formula, space group, system, functional, remark, result
SrTiN₂, P4/nmm, -, "r2SCAN, of the electrons alone, at long wavelengths", -, birefringence 0.179; refractive index 2.694
MgRh₂P, Cmcm, -, r²SCAN, -, magnetic moment 0.00 μB per atom
MgHf₂N₃, Immm, -, r²SCAN, -, formation energy -1.76 eV per atom
Sr₆YAl(BO₃)₆, R3̄, -, HSE06, -, calculated band gap 6.82 eV
IrAg₇, Fm3̄m, -, r²SCAN, -, formation energy 0.17 eV per atom
HfZrO, P2₁/c, -, r²SCAN, -, plasma energy in r2SCAN 2.59 eV; resistivity at 300 K of a square wire 8 nm wide in r2SCAN 48.5 μΩ cm; phonon-limited resistivity at 77 K by Ziman's formula in r2SCAN 5.68 μΩ cm; Drude lifetime of the electrons at 300 K in r2SCAN 17.2 fs; rise of the phonon-limited resistivity with temperature at 300 K in r2SCAN 0.383 % per K; ratio of the highest to the lowest resistivity by direction in r2SCAN 1.87
Y₁₁Ge₁₀, I4/mmm, -, r²SCAN, -, volume 23.4 Å³ per atom
Na₂SrSn₄, C2/c, -, r²SCAN, -, magnetic moment 0.00 μB per atom
manganese bismuth selenide (Bi₂MnSe₄), C2/m, -, r²SCAN, -, density 6.88 g/cm³; energy above competing phases 4 meV/atom; cohesive energy 3.13 eV/atom
K₂Pd₂Sn, P3̄m1, -, r2SCAN+rVV10, -, bulk modulus 16 GPa
NaAuGe, Pnma, spin-orbit: if heavy, "the bands' velocities (r2SCAN, with PBEsol's spin-orbit correction)", -, plasma energy in r2SCAN 3.97 eV
Bi₃AsSe₃, P2₁/m, -, "r2SCAN with independent particles and HSE06's gap, where absorption reaches 1 per μm", -, photon energy at which absorption reaches 1 per μm 0.92 eV
BaZn(201) slab, Pnma, -, r²SCAN, -, surface energy 0.50 J/m²
Dy3NiSn3, C2/m, -, r²SCAN, 4f moments left out, magnetic moment 0.00 μB per atom
Mg₅In₂, Ibam, -, r²SCAN, -, magnetic moment 0.00 μB per atom
lutetium oxybromide (LuOBr), P4/nmm, -, rev-vdW-DF2, -, formation energy -2.95 eV per atom
Nb₃Se₅Br₇, P2₁/m, -, AMSET (on r2SCAN's bands), -, mobility of electrons in the photodiode 1.5 cm²/(V s); mobility of holes in the photodiode 5.6 cm²/(V s)
Y₃Ge₅, Fdd2, -, r²SCAN, -, bulk modulus 78 GPa
Mg₄ZrN₄, P1̄, -, r2SCAN+rVV10, -, magnetic moment 0.00 μB per atom
TaW₃, Immm, -, "Ziman's formula (on r2SCAN's electron-phonon coupling, with PBEsol's spin-orbit correction)", -, "rise of the phonon-limited resistivity with temperature at 300 K in r2SCAN, with any correction for spin-orbit coupling 0.368 % per K"
Bi₂₄Sb₂O₄₁, P222, -, HSE06, -, calculated band gap with spin-orbit coupling 2.37 eV
epsilon-NiIn, P6/mmm, -, r²SCAN, -, "product of λ and the phonons' mean square energy in r2SCAN, with any correction for spin-orbit coupling 57 meV²; logarithmic mean energy of the phonons that couple in r2SCAN, with any correction for spin-orbit coupling 15.3 meV"
Zr₃SnN, Cmcm, -, "Ziman's formula (on r2SCAN's electron-phonon coupling, with PBEsol's spin-orbit correction)", -, rise of the phonon-limited resistivity with temperature at 300 K 0.376 % per K
Cu₂AlSi₂, P4/nmm, -, r²SCAN, -, density 4.90 g/cm³; energy above competing phases 268 meV/atom; cohesive energy 4.01 eV/atom; states at Fermi level 0.24 per eV per atom